Computed values

crystal & space group & system & expt. & method & remark & result \\
\hline
VCo3 & Pm-3m & Mo substituting for V, 1 in 8 & - & mBEEF & - & density of states within about 0.4 eV of the Fermi level 0.697 states/eV per atom \\
Pb$_3$SnZnNi$_2$ & #8 & - & - & HISS & - & computed band gap 0.0 eV \\
MnRb$_2$Se$_2$ & #72 & - & - & HSE06 & not the ground state & computed widest gap near the Fermi level 2.508 eV; computed gap between filled and empty levels 2.508 eV; largest spin moment on one atom 4.543 μB \\
Au$_2$MnMg & #123 & zinc atom occupying a magnesium lattice site, 1 in 8 & - & vdW-DF2 & - & density of states within about 0.4 eV of the Fermi level 0.487 states/eV per atom; spin polarisation near the Fermi level -36.85 %; net spin moment of the cell 31.45 μB; largest spin moment on one atom 3.717 μB \\
In$_7$As$_2$Sb$_5$ & #1 & sulfur atom occupying an arsenic lattice site (site 2 of 2), 1 in 4 & - & vdW-DF2 & doubtful & substitution energy -0.7 eV \\
AlScO$_3$ perovskite & - & - & - & HISS & - & computed widest gap near the Fermi level 7.580 eV; computed gap between filled and empty levels 7.580 eV \\
GaInP$_2$ & #26 & (010) facet, 13.9 Å film & - & BLYP+D3(BJ) & - & ionization potential 4.7 eV \\
Zr$_2$Hf$_6$C$_3$N$_5$ & #8 & neutral vacant carbon site (site 3 of 3), 48-atom cell & - & r2SCAN & - & density of states within about 0.4 eV of the Fermi level 0.258 states/eV per atom \\
Cu$_4$YLa$_3$S$_4$Te$_4$ & #1 & - & - & PET-MAD-S 1.6+D3(BJ) (machine-learned potential) & - & formation energy -1.5 eV/atom \\
Ca$_2$PF & #59 & (010) facet, 8.5 Å film & - & r2SCAN & - & ionization potential 2.1 eV \\
RhCs$_4$O$_4$ & #12 & (010) facet, 9.9 Å film & - & HISS & doubtful: it includes the strain energy of another functional's geometry & surface energy 0.4 J/m2 \\
GaPd$_{12}$Mg$_3$ & #123 & neutral nitrogen in an interstitial position, 32-atom cell, from the pure elements & - & HSE06 & doubtful: it includes the strain energy of another functional's geometry & formation energy 1.5 eV \\
Ru$_2$LaGeSi & #107 & neutral germanium on the silicon site, 25-atom cell & - & HSE06 & - & density of states within about 0.4 eV of the Fermi level 0.350 states/eV per atom \\
Ca3Al2O6 & I4/mmm & Se substituting for O (next to 1 Al), 1 in 30 & - & PBEsol & - & substitution energy 4.3 eV \\
Al$_4$CuRu$_3$ & #47 & gallium atom occupying an aluminum lattice site (next to 6 Al and 8 Ru), 1 in 16 & - & PET-MAD-S 1.6 (machine-learned potential) & - & substitution energy 0.8 eV \\
Fe$_5$Ge$_3$ & #193 & - & Fe5Ge3 (B8_2, P63/mmc): ordered moment = 2.4 μB (for Fe, 0 K, 2c site) & HSE06 & doubtful: the cell isn't fully relaxed & density of states within about 0.4 eV of the Fermi level 0.425 states/eV per atom; spin polarisation near the Fermi level -40.75 %; largest spin moment on one atom 3.223 μB \\